Simulation summary

| compound | system | functional | remark | result |
|---|---|---|---|---|
| amorphous gallium zinc oxide with an atomic Ga:Zn ratio of 5:1 | O atom (of a hydroxyl; neighbours Ga at 1.99 Å (which has 5 O), Zn at 2.07 Å (5 O), Zn at 2.16 Å (3 O); H at 0.973 Å; 0.97 Å from the defect) at interstitial H (charge -1; as a hydroxyl; nearest metals Zn at 2.5 Å, Ga at 2.5 Å, Zn at 2.6 Å, Ga at 2.8 Å and Ga at 3.0 Å) | HSE06 on r2SCAN geometries | such values missed their lab check; a learned potential made the glass; metals trap two of the electrons | quadrupole coupling C_Q of ¹⁷O -6.28 MHz; field-gradient asymmetry η 0.24 |
| amorphous In-Zn oxide (In:Zn = 1:3) | O atom (bonded to 1 In and 3 Zn at 1.97 to 2.24 Å), defect-free, quenched sample 6 | LAK on r2SCAN geometries | such values missed their lab check; a learned potential made the glass | quadrupole coupling C_Q of ¹⁷O -2.24 MHz |
| amorphous indium gallium oxide with an atomic In:Ga ratio of 3:1 | O atom (bonded to 3 In at 2.13 to 2.22 Å), non-defective cell, melt-quench realization 8 | LAK on r2SCAN geometries | such values missed their lab check; a learned potential made the glass | quadrupole coupling C_Q of ¹⁷O 2.74 MHz |
| amorphous In-Ga-Zn-O (In:Ga:Zn = 3:2:1) | O atom (bonded to 3 In and 1 Zn; 2.45 Å from the defect) at an O vacancy holding one H (charge -1; as H on metal; the missing O was bonded to 1 In, 1 Ga and 2 Zn; nearest metals Ga at 1.8 Å, Zn at 1.8 Å, In at 2.4 Å, Zn at 2.4 Å and Ga at 2.6 Å) | HSE06 on r2SCAN geometries | such values missed their lab check; a learned potential made the glass; it may ionize in a larger cell; metals trap two of the electrons, and in HSE06 such forms are almost never as stable as charge +1 | quadrupole coupling C_Q of ¹⁷O -2.90 MHz |
| amorphous In-Ga-Zn-O (In:Ga:Zn = 1:3:6) | O atom (bonded to 1 Ga and 3 Zn; 2.96 Å from the defect) at interstitial H (charge -1; as H on metal; nearest metals Zn at 1.6 Å, Zn at 1.7 Å, Zn at 2.8 Å, Zn at 2.8 Å and Ga at 2.9 Å) | HSE06 on r2SCAN geometries | such values missed their lab check; a learned potential made the glass; usually not the lowest form at this charge; includes a lasting rearrangement of the glass | quadrupole coupling C_Q of ¹⁷O -1.87 MHz |
| amorphous In-Ga-Zn oxide (In:Ga:Zn = 3:1:1) | O atom (bonded to 2 In and 1 Ga; 3.48 Å from the defect) at interstitial H (charge -1; as a hydroxyl; nearest metals Ga at 2.4 Å, In at 2.5 Å, In at 2.6 Å, Ga at 2.9 Å and In at 3.1 Å) | r²SCAN | such values missed their lab check; a learned potential made the glass; it may ionize in a larger cell; metals trap two of the electrons, and in HSE06 such forms are almost never as stable as charge +1; includes a lasting rearrangement of the glass | quadrupole coupling C_Q of ¹⁷O 5.20 MHz; field-gradient asymmetry η 0.83 |
| amorphous In-Ga-Zn-O (In:Ga:Zn = 1:1:2) | O atom (bonded to 1 In and 2 Ga; 2.29 Å from the defect) at an O vacancy holding one H (charge -1; as H on metal; the missing O was bonded to 1 In, 1 Ga and 2 Zn; nearest metals In at 1.6 Å, Ga at 1.6 Å, Zn at 2.5 Å, Ga at 2.9 Å and Zn at 2.9 Å) | LAK on r2SCAN geometries | such values missed their lab check; a learned potential made the glass; metals trap two of the electrons, and in HSE06 such forms are almost never as stable as charge +1 | quadrupole coupling C_Q of ¹⁷O 4.96 MHz |
| amorphous indium gallium oxide with an atomic In:Ga ratio of 1:2 | O atom (bonded to 3 Ga; 3.56 Å from the defect) at interstitial H (charge -1; as H on metal; nearest metals Ga at 1.5 Å, Ga at 2.8 Å, Ga at 3.0 Å, Ga at 3.3 Å and In at 3.4 Å) | HSE06 on r2SCAN geometries | such values missed their lab check; a learned potential made the glass; usually not the lowest form at this charge | quadrupole coupling C_Q of ¹⁷O 6.14 MHz |
| amorphous indium zinc oxide with an atomic In:Zn ratio of 1:1 | O atom (bonded to 1 In and 3 Zn; 3.20 Å from the defect) at an O vacancy holding one H (charge -1; as H on metal; the missing O was bonded to 1 In and 2 Zn; nearest metals Zn at 1.7 Å, Zn at 1.9 Å, In at 2.1 Å, Zn at 3.3 Å and Zn at 3.5 Å) | HSE06 on r2SCAN geometries | such values missed their lab check; a learned potential made the glass; it may ionize in a larger cell; metals trap two of the electrons, and in HSE06 such forms are almost never as stable as charge +1; the sign means little, as η is near 1 | quadrupole coupling C_Q of ¹⁷O 2.10 MHz |
| amorphous In-Ga-Zn-O (In:Ga:Zn = 2:1:3) | O atom (bonded to 2 In and 2 Zn at 1.92 to 2.12 Å), non-defective cell, melt-quench realization 3 | r2SCAN with semicore states | such values missed their lab check; a learned potential made the glass | quadrupole coupling C_Q of ¹⁷O 3.76 MHz |
| amorphous In-Ga-Zn-O (In:Ga:Zn = 2:1:2) | O atom (of a hydroxyl; neighbours Zn at 1.94 Å (which has 4 O), In at 2.06 Å (5 O); H at 0.987 Å; 0.99 Å from the defect) at interstitial H (charge +1; as a hydroxyl; nearest metals Zn at 2.5 Å, In at 2.7 Å, Zn at 2.7 Å, In at 2.8 Å and In at 3.5 Å) | LAK on r2SCAN geometries | such values missed their lab check; a learned potential made the glass; includes a lasting rearrangement of the glass | quadrupole coupling C_Q of ¹⁷O 6.53 MHz; field-gradient asymmetry η 0.73 |
| amorphous In-Zn oxide (In:Zn = 1:2) | O atom (bonded to 1 In and 3 Zn; 2.93 Å from the defect) at an O vacancy with one H 2.9 Å away (charge -1; as H on metal; the missing O was bonded to 1 In and 3 Zn; the metals nearest to the vacant site are Zn at 1.5 Å, Zn at 1.6 Å, Zn at 1.9 Å, In at 2.7 Å and In at 2.9 Å) | LAK on r2SCAN geometries | such values missed their lab check; a learned potential made the glass; metals trap two of the electrons, and in HSE06 such forms are almost never as stable as charge +1 | quadrupole coupling C_Q of ¹⁷O 1.19 MHz |
| amorphous In-Ga-Zn oxide (In:Ga:Zn = 5:1:3) | O atom (bonded to 3 In and 1 Zn; to 3 In without the defect; 2.96 Å from the defect) at an O vacancy holding one H (charge -1; as H on metal; the missing O was bonded to 2 In and 2 Zn; nearest metals In at 1.7 Å, In at 2.0 Å, Zn at 2.3 Å, Zn at 2.9 Å and Ga at 3.6 Å) | LAK on r2SCAN geometries | such values missed their lab check; a learned potential made the glass; it may ionize in a larger cell; metals trap two of the electrons, and in HSE06 such forms are almost never as stable as charge +1 | quadrupole coupling C_Q of ¹⁷O 2.69 MHz |
| amorphous gallium zinc oxide with an atomic Ga:Zn ratio of 1:1 | O atom (bonded to 4 Zn at 1.90 to 1.99 Å), non-defective cell, melt-quench realization 6 | LAK on r2SCAN geometries | such values missed their lab check; a learned potential made the glass | quadrupole coupling C_Q of ¹⁷O -2.32 MHz |
| InGaZnO4 (amorphous) | O atom (bonded to 1 Ga and 2 Zn; 3.14 Å from the defect) at an O vacancy with one H 2.2 Å away (charge -1; as H on metal; the missing O was bonded to 1 Ga and 2 Zn; the metals nearest to the vacant site are Zn at 1.6 Å, Ga at 1.7 Å, Zn at 1.7 Å, Zn at 2.7 Å and Zn at 3.3 Å) | r²SCAN | such values missed their lab check; a learned potential made the glass; it may ionize in a larger cell; metals trap two of the electrons, and in HSE06 such forms are almost never as stable as charge +1 | quadrupole coupling C_Q of ¹⁷O 4.10 MHz; field-gradient asymmetry η 0.72 |
| amorphous gallium zinc oxide with an atomic Ga:Zn ratio of 2:1 | O atom (bonded to 3 Ga; 3.93 Å from the defect) at an O vacancy (charge +2; the missing O was bonded to 2 Ga and 1 Zn; nearest metals Zn at 1.9 Å, Ga at 1.9 Å, Ga at 3.0 Å, Zn at 3.3 Å and Ga at 3.5 Å) | HSE06 on r2SCAN geometries | such values missed their lab check; a learned potential made the glass | quadrupole coupling C_Q of ¹⁷O 5.30 MHz |
| amorphous gallium zinc oxide with an atomic Ga:Zn ratio of 1:2 | O atom (bonded to 2 Ga and 1 Zn; 3.98 Å from the defect) at interstitial H (charge +1; as a hydroxyl; nearest metals Zn at 2.3 Å, Zn at 2.4 Å, Ga at 2.5 Å, Zn at 2.5 Å and Zn at 2.5 Å) | r²SCAN | such values missed their lab check; a learned potential made the glass | quadrupole coupling C_Q of ¹⁷O 5.80 MHz; field-gradient asymmetry η 0.47 |
| amorphous In-Ga-Zn-O (In:Ga:Zn = 1:3:2) | O atom (bonded to 2 Ga and 2 Zn; to 2 Ga and 1 Zn without the defect; 2.80 Å from the defect) at an O vacancy with one H 3.6 Å away (charge -1; as H on metal; the missing O was bonded to 1 Ga and 3 Zn; the metals nearest to the vacant site are Zn at 1.2 Å, Ga at 1.6 Å, Zn at 2.4 Å, Ga at 3.0 Å and Ga at 3.5 Å) | HSE06 on r2SCAN geometries | such values missed their lab check; a learned potential made the glass; metals trap two of the electrons, and in HSE06 such forms are almost never as stable as charge +1 | quadrupole coupling C_Q of ¹⁷O -3.08 MHz |
| amorphous indium gallium oxide with an atomic In:Ga ratio of 1:1 | O atom (neighbours Ga at 1.86 Å (which has 4 O), In at 2.12 Å (5 O), In at 2.14 Å (5 O); 2.19 Å from the defect) at an O vacancy (charge +2; the missing O was bonded to 1 In and 2 Ga; nearest metals Ga at 1.8 Å, Ga at 2.3 Å, In at 2.5 Å, In at 3.1 Å and In at 3.4 Å) | r²SCAN | such values missed their lab check; a learned potential made the glass | quadrupole coupling C_Q of ¹⁷O 5.25 MHz; field-gradient asymmetry η 0.58 |
| amorphous indium gallium oxide with an atomic In:Ga ratio of 1:5 | O atom (neighbours Ga at 1.87 Å (which has 4 O), Ga at 1.88 Å (4 O), Ga at 1.97 Å (4 O); 1.99 Å from the defect) at an O vacancy (charge +2; the missing O was bonded to 1 In and 2 Ga; nearest metals Ga at 2.1 Å, Ga at 2.3 Å, In at 2.4 Å, Ga at 3.1 Å and Ga at 3.2 Å) | HSE06 on r2SCAN geometries | such values missed their lab check; a learned potential made the glass; includes a lasting rearrangement of the glass | quadrupole coupling C_Q of ¹⁷O 4.26 MHz; field-gradient asymmetry η 0.43 |
| amorphous In-Ga-Zn-O (In:Ga:Zn = 3:1:2) | O atom (bonded to 4 In; 3.78 Å from the defect) at interstitial H (charge +1; as a hydroxyl; nearest metals Ga at 2.3 Å, In at 2.7 Å, In at 2.7 Å, In at 2.9 Å and In at 2.9 Å) | HSE06 on r2SCAN geometries | such values missed their lab check; a learned potential made the glass; includes a lasting rearrangement of the glass | quadrupole coupling C_Q of ¹⁷O 2.80 MHz |
| Ga2O3 (amorphous) | O atom (bonded to 3 Ga at 1.78 to 1.96 Å), non-defective cell, melt-quench realization 5 | r2SCAN with semicore states | such values missed their lab check; a learned potential made the glass | quadrupole coupling C_Q of ¹⁷O 4.84 MHz |
| amorphous In-Ga-Zn oxide (In:Ga:Zn = 4:2:3) | O atom (bonded to 2 Ga and 1 Zn; 3.34 Å from the defect) at an O vacancy (charge 0; the missing O was bonded to 1 In, 1 Ga and 1 Zn; nearest metals Ga at 1.7 Å, Zn at 1.9 Å, In at 2.4 Å, Zn at 3.0 Å and Zn at 3.5 Å) | r²SCAN | such values missed their lab check; a learned potential made the glass | quadrupole coupling C_Q of ¹⁷O 4.58 MHz; field-gradient asymmetry η 0.35 |
| amorphous gallium zinc oxide with an atomic Ga:Zn ratio of 1:5 | O atom (bonded to 4 Zn; 3.02 Å from the defect) at an O vacancy holding one H (charge -1; as H on metal; the missing O was bonded to 5 Zn; nearest metals Zn at 2.0 Å, Zn at 2.0 Å, Zn at 2.2 Å, Zn at 2.4 Å and Zn at 2.5 Å) | LAK on r2SCAN geometries | such values missed their lab check; a learned potential made the glass; it may ionize in a larger cell; metals trap two of the electrons, and in HSE06 such forms are almost never as stable as charge +1 | quadrupole coupling C_Q of ¹⁷O -0.60 MHz |
| amorphous In-Ga-Zn-O (In:Ga:Zn = 4:1:1) | O atom (bonded to 2 In and 1 Ga; 3.76 Å from the defect) at interstitial H (charge +1; as a hydroxyl; nearest metals Ga at 2.7 Å, In at 2.7 Å, In at 2.8 Å, In at 2.9 Å and In at 3.0 Å) | HSE06 on r2SCAN geometries | such values missed their lab check; a learned potential made the glass; includes a lasting rearrangement of the glass | quadrupole coupling C_Q of ¹⁷O 4.06 MHz |
| amorphous In-Ga-Zn-O (In:Ga:Zn = 2:3:1) | O atom (bonded to 1 In and 2 Ga; 2.69 Å from the defect) at an O vacancy holding one H (charge +1; as H on metal; the missing O was bonded to 2 Ga and 1 Zn; nearest metals Ga at 1.7 Å, Zn at 2.2 Å, Ga at 2.2 Å, Zn at 2.8 Å and Ga at 3.2 Å) | LAK on r2SCAN geometries | such values missed their lab check; a learned potential made the glass; includes a lasting rearrangement of the glass | quadrupole coupling C_Q of ¹⁷O 4.96 MHz |
| amorphous In-Ga-Zn-O (In:Ga:Zn = 1:2:1) | O atom (bonded to 1 Ga and 2 Zn; 3.99 Å from the defect) at an O vacancy (charge 0; the missing O was bonded to 1 In, 1 Ga and 1 Zn; nearest metals Ga at 1.6 Å, Zn at 1.8 Å, In at 2.5 Å, Zn at 3.2 Å and Ga at 3.3 Å) | HSE06 on r2SCAN geometries | such values missed their lab check; a learned potential made the glass | quadrupole coupling C_Q of ¹⁷O 5.45 MHz |
| amorphous In-Ga-Zn-O (In:Ga:Zn = 1:4:1) | O atom (of a hydroxyl; neighbours Ga at 1.91 Å (which has 5 O), In at 2.22 Å (5 O), Ga at 2.30 Å (5 O); H at 1.022 Å; 1.02 Å from the defect) at interstitial H (charge +1; as a hydroxyl; nearest metals Ga at 2.3 Å, In at 2.5 Å, In at 2.5 Å, Ga at 2.6 Å and Ga at 2.8 Å) | LAK on r2SCAN geometries | such values missed their lab check; a learned potential made the glass; the sign means little, as η is near 1 | quadrupole coupling C_Q of ¹⁷O -3.21 MHz; field-gradient asymmetry η 0.98 |
| In2O3 (amorphous) | O atom (bonded to 4 In; 2.75 Å from the defect) at an O vacancy holding two H (charge 0; as two H on metals; the missing O was bonded to 4 In; nearest metals In at 2.1 Å, In at 2.2 Å, In at 2.4 Å, In at 2.9 Å and In at 3.9 Å) | LAK on r2SCAN geometries | such values missed their lab check; a learned potential made the glass | quadrupole coupling C_Q of ¹⁷O 4.17 MHz |
| amorphous In-Ga-Zn oxide (In:Ga:Zn = 5:1:6) | O atom (bonded to 3 In and 1 Zn; 3.22 Å from the defect) at interstitial H (charge +1; as a hydroxyl; nearest metals Zn at 2.4 Å, In at 2.5 Å, In at 2.6 Å, In at 2.7 Å and In at 3.0 Å) | HSE06 on r2SCAN geometries | such values missed their lab check; a learned potential made the glass; the structure isn't a minimum in HSE06; the sign means little, as η is near 1 | quadrupole coupling C_Q of ¹⁷O 2.24 MHz |